HSE predicts that HfTiMoNi (P4mm, No. 99) has an average DOS within approximately ±0.4 eV of the Fermi level of 0.617 states/eV per atom.
HSE gives a neutral Hf vacancy (site 1 of 3) in a sheet of Hf3ZrS2Se6 (36-atom cell) (remark: doubtful: the cell, or its vacuum, may be too small for this result) a work function φ of 6.44 eV.
r²SCAN gives a Ta₄W₅(10-10) slab (P-3m1, No. 164) (thickness t = 11.7 Å) an average nearest-neighbor distance ⟨d_NN⟩ of 2.668 Å, a z_max − z_min of the slab's atomic positions of 10.25 Å and a shortest interatomic distance d_min of 2.513 Å.
SCAN+rVV10 predicts that a neutral Cd vacancy in OsCd2C6N6 (P-31m) (30-atom cell, from the pure elements) (remark: doubtful: it includes the strain energy of another functional's geometry) has a ΔE_f of 5.79 eV.
HSE gives a Ti₅WRu₆(001) slab (Immm, No. 71) (thickness t = 12.9 Å) a calculated band gap E_g of 0.00 eV.
GGA-PBEsol predicts that Sc₂Te (I4/mmm, No. 139) has a volume of 21.9 Å3/atom.
rev-vdW-DF2 predicts that MoVSe2Te2 (P-6m2) has an average DOS within approximately ±0.4 eV of the Fermi level of 0.526 states/eV per atom, a spin polarization near the Fermi level of -19.27 % and a largest on-site spin moment of 0.744 Bohr magnetons.
GGA-PBEsol gives Sb replacing Si (Sb(Si)) (site 1 of 2) in Hf₅Si₄ (P4₁2₁2, No. 92) (substituted fraction x = 1/16) an average DOS within approximately ±0.4 eV of the Fermi level of 0.486 states/eV per atom.
r²SCAN predicts that Mo replacing Al (Mo(Al)) in cubic TiAl₃ (substituted fraction x = 1/24) has an a-axis length of 3.958 Å, a ⟨d_NN⟩ (dopant site, 12-fold coordination) of 2.772 Å and a volumetric strain based on volume per atom of 0.171 %.
HSE predicts that a W₂Fe₃P(10-10) slab (P6₃/mmc, No. 194) (thickness t = 8.2 Å) has a calculated band gap E_g of 0.00 eV.
HSE predicts that a V₂NAs(11-20) slab (P6₃/mmc, No. 194) (thickness t = 7.6 Å) has an average DOS within approximately ±0.2 eV of the Fermi level of 0.380 states/eV per atom.
GGA-PBEsol predicts that Hf substituting for Nb in NbIr (P4/mmm) (1 in 16) has an average DOS within approximately ±0.4 eV of the Fermi level of 0.822 states/eV per atom.
PET-OMat-S (machine-learned potential) gives MnPd3PtZn3 (Pmmm) a volume of 14.6 Å3/atom.
SCAN predicts that BaSrNiPtPb₆ (Amm2, No. 38) (remark: doubtful: it includes the strain energy of another functional's geometry) has a mixing enthalpy with respect to Amm2 BaSrPt₂Pb₆ and Amm2 BaSrNi₂Pb₆ of 0.167 meV atom⁻¹.
r²SCAN predicts that fcc Fe (Fm-3m) has an average DOS within approximately ±0.4 eV of the Fermi level of 0.860 states/eV per atom, a spin polarization near the Fermi level of -69.40 % and a largest on-site spin moment of 2.905 Bohr magnetons. As measured, it has an ordered moment of 0.7 μB (fcc, for Fe, metastable fcc phase).
r²SCAN predicts that a Ti₅Te₄(110) slab (I4/m, No. 87) (thickness t = 14.3 Å) has an average nearest-neighbor distance ⟨d_NN⟩ of 2.749 Å, a z_max − z_min of the slab's atomic positions of 12.05 Å and a shortest interatomic distance d_min of 2.703 Å.
GGA-PBEsol predicts that a Rh₅Pt(110) slab (P4/mmm, No. 123) (thickness t = 3.8 Å) has a work function φ of 5.45 eV.
r²SCAN predicts that a neutral Zr-on-Hf antisite defect (Zr(Hf)) (site 1 of 3) in HfZrCN (P3m1, No. 156) (periodic cell with 36 atoms) has an average DOS within approximately ±0.4 eV of the Fermi level of 0.218 states/eV per atom.
r2SCAN+SOC predicts that a Hf₄SiP(101) slab (P4/mcc, No. 124) (thickness t = 4.0 Å) has a work function φ of 3.52 eV.
SCAN predicts that Au replacing Nb (Au(Nb)) in 2H-NbS₂ (substituted fraction x = 1/8) (remark: doubtful: the cells may differ in a second way, such as a distortion that only some of them made, so their differences needn't come from the stated change) has an average DOS within approximately ±0.4 eV of the Fermi level of 0.426 states/eV per atom.
DFT-LDA gives ScGeSbTe4 (Cm) a calculated band gap E_g of 0.51 eV.
TASK predicts that a 2D sheet of SnGe₂Te₃ (P3m1, No. 156) (N = 2 layers) (remark: doubtful) has a work function φ of 3.14 eV.
SOGGA predicts that Se substituting for Sb in LiMnSb (P4/nmm) (1 in 8) (remark: doubtful) has a net magnetic moment of the simulation cell (spin only) of 0.001 Bohr magnetons and a largest on-site spin moment of 3.863 Bohr magnetons.
HSE12s gives the (010) surface of Sc3CoCu2 (Cmmm) (13.4 Å film) (remark: doubtful) a largest on-site spin moment of 1.759 Bohr magnetons.